Simulation summary

crystal  theory  remark  result
1L-PtSSe/1L-W0.5Mo0.5S2  r²SCAN+rVV10  -  binding energy between the layers 16.1 meV/Å²; interlayer separation 3.44 Å; interfacial dipole shift -0.0373 eV
cubic SrS(100) grown on zircon-type GdVO4(110)  r²SCAN+rVV10  -  work of separation (WoS) 0.559 J m⁻²; minimum interfacial distance 2.43 Å; interface dipole (ID) -0.860 eV
Mo(110) on Si-ended La2SiO5(010) (X1 oxyorthosilicate structure)  r²SCAN+rVV10  this method failed a lab check: a work of adhesion's change between two substrates  interfacial cleavage energy 1.35 J m⁻²; work of adhesion W_ad (at most 2γ_metal) 1.35 J m⁻²; contact angle 127 °
cubic NiAl(110) grown on orthorhombic Sr2Nb2O7(010)  r²SCAN+rVV10  -  minimum interfacial distance 1.85 Å; interface dipole (ID) 1.28 eV
trigonal SiO2(01-11) grown on cubic CsPbF3(110)  r²SCAN+rVV10  -  work of separation (WoS) 1.03 J m⁻²; minimum interfacial distance 1.61 Å; interface dipole (ID) 0.538 eV
fcc Al(111) grown on orthorhombic RuGa2(111), coincidence cell 3  r²SCAN+rVV10  this method failed a lab check: work of separation  work of separation (WoS) 2.07 J m⁻²
hexagonal Be(10-10) grown on cubic ZnS(110)  r²SCAN+rVV10  this method failed a lab check: work of separation  work of separation (WoS) 0.926 J m⁻²
Cmcm NiB(010) on P-31m Ta2N(11-2-1)  r²SCAN+rVV10  -  work of separation (WoS) 3.78 J m⁻²; minimum interfacial distance 2.07 Å; contact potential difference V_CPD 0.904 eV
Im-3m Ta(100) on P41212 TeO2(101)  r²SCAN+rVV10  -  minimum interfacial distance 1.93 Å; interface dipole (ID) -0.674 eV
P63/mcm Zr5Ge3(10-10) on P6/mmm LaCu2(10-11)  r²SCAN+rVV10  -  work of separation (WoS) 2.67 J m⁻²; minimum interfacial distance 2.41 Å; contact potential difference V_CPD 0.369 eV
P63/mmc Zr(0001) on P-3m1 SnS2(0001)  r²SCAN+rVV10  -  minimum interfacial distance 2.34 Å; interface dipole (ID) -1.59 eV
CdLu on amorphous Al2O3  r²SCAN with HSE06 band edges  a learned potential made the glass; doubtful  Φ_Bp 4.93 eV